Calculated properties

Q: What does DD-r2SCAN give for a Si$_\text{Hf}$-Sn$_\text{Hf}$ pair in baddeleyite-type hafnium(IV) oxide (lowest-energy structure taken separately for each charge) (remark: the supercell may bias an open shell's anisotropy; not checked against measurements)?
A: The minimum principal component of the elastic dipole tensor, charge state +1, Fermi level at the valence band maximum (positive for expansion) is -8.9 eV, the middle of the three eigenvalues of the elastic dipole P, charge state q = +1, Fermi level pinned at the VBM, P > 0 for expansion is 4.5 eV and the maximum eigenvalue of the elastic dipole tensor P$_{ij}$ for q = +1 and E$_{F}$ = E$_{VBM}$ (positive = expansive) is 12.5 eV.